Simulation summary

- CeCsF₆ (space group P4₂/m): r2SCAN m_e* (DOS) 13 m_e, N_c at 300 K 1.2e+21 cm⁻³, gap to the next-higher conduction band in the same spin channel 0.00 eV, spin splitting between the conduction band edges 2.27 eV, effective hole mass 6.4 m_e, hole DOS mass m_dh 7.4 m_e